r²SCAN gives orthorhombic O4 Sc1 Ta1 [Cmc2_1] (under uniaxial strain of +2.4% in the [100] direction) a strain energy per atom of 4.659 meV per atom and a uniaxial stress σ (positive in tension) of 5.183 GPa.